Simulation summary

Within HSE06, LaBi₃Ge₃Se₉S₃ (R3c, rhombohedral) is found to have a scattering efficiency of the strongest Raman line above 50 cm⁻¹ in HSE06 of 5106.8 10⁻⁹ per cm and steradian, a scattering efficiency of all the Raman lines above 50 cm⁻¹, longitudinal ones aside, in HSE06 of 45406.3 10⁻⁹ per cm and steradian, a share of the strongest Raman line in the spectrum's area, in HSE06 of 11 % and a highest vibration at Γ, without the longitudinal shift, in HSE06 of 389 cm⁻¹.

Within HSE06, CaLaH5 (P4/mmm) is found to have a scattering efficiency of the strongest Raman line above 50 cm⁻¹ in HSE06 of 267.7 10⁻⁹ per cm and steradian, a scattering efficiency of all the Raman lines above 50 cm⁻¹, longitudinal ones aside, in HSE06 of 642.0 10⁻⁹ per cm and steradian, a share of the strongest Raman line in the spectrum's area, in HSE06 of 42 % and a highest vibration at Γ, without the longitudinal shift, in HSE06 of 1165 cm⁻¹.

tin(II) fluoroborate (P4/nnc, tetragonal) was studied in HSE06+D3, where its scattering efficiency of the strongest Raman line above 50 cm⁻¹ in HSE06 equals 13.1 10⁻⁹ per cm and steradian, its scattering efficiency of all the Raman lines above 50 cm⁻¹, longitudinal ones aside, in HSE06 equals 62.0 10⁻⁹ per cm and steradian, its share of the strongest Raman line in the spectrum's area, in HSE06 equals 21 % and its highest vibration at Γ, without the longitudinal shift, in HSE06 equals 1170 cm⁻¹.

Bi₆O₆TeBr₄ (I4/mmm, tetragonal) was studied in HSE06+D3 (remark: relaxed again to a c axis 11% shorter than its try's), where its scattering efficiency of the strongest Raman line above 50 cm⁻¹ in HSE06 equals 1157.0 10⁻⁹ per cm and steradian, its scattering efficiency of all the Raman lines above 50 cm⁻¹, longitudinal ones aside, in HSE06 equals 3539.1 10⁻⁹ per cm and steradian, its share of the strongest Raman line in the spectrum's area, in HSE06 equals 33 % and its highest vibration at Γ, without the longitudinal shift, in HSE06 equals 542 cm⁻¹.

Within HSE06, NaBaH₂F (Pnma, orthorhombic) is found to have a scattering efficiency of the strongest Raman line above 50 cm⁻¹ in HSE06 of 42.8 10⁻⁹ per cm and steradian, a scattering efficiency of all the Raman lines above 50 cm⁻¹, longitudinal ones aside, in HSE06 of 235.7 10⁻⁹ per cm and steradian, a share of the strongest Raman line in the spectrum's area, in HSE06 of 18 % and a highest vibration at Γ, without the longitudinal shift, in HSE06 of 911 cm⁻¹.

InSbS₃ (P2₁/m, monoclinic) was studied in HSE06+D3, where its scattering efficiency of the strongest Raman line above 50 cm⁻¹ in HSE06 equals 4029.0 10⁻⁹ per cm and steradian, its scattering efficiency of all the Raman lines above 50 cm⁻¹, longitudinal ones aside, in HSE06 equals 23006.3 10⁻⁹ per cm and steradian, its share of the strongest Raman line in the spectrum's area, in HSE06 equals 18 % and its highest vibration at Γ, without the longitudinal shift, in HSE06 equals 345 cm⁻¹.

Within HSE06, La2O2Te (I4/mmm) is found to have a scattering efficiency of the strongest Raman line above 50 cm⁻¹ in HSE06 of 229.6 10⁻⁹ per cm and steradian, a scattering efficiency of all the Raman lines above 50 cm⁻¹, longitudinal ones aside, in HSE06 of 405.2 10⁻⁹ per cm and steradian, a share of the strongest Raman line in the spectrum's area, in HSE06 of 57 % and a highest vibration at Γ, without the longitudinal shift, in HSE06 of 424 cm⁻¹.

KCaLa(O₂)F₄ (Cm, monoclinic) was studied in HSE06, where its scattering efficiency of the strongest Raman line above 50 cm⁻¹ in HSE06 equals 19.7 10⁻⁹ per cm and steradian, its scattering efficiency of all the Raman lines above 50 cm⁻¹, longitudinal ones aside, in HSE06 equals 80.2 10⁻⁹ per cm and steradian, its share of the strongest Raman line in the spectrum's area, in HSE06 equals 25 % and its highest vibration at Γ, without the longitudinal shift, in HSE06 equals 956 cm⁻¹.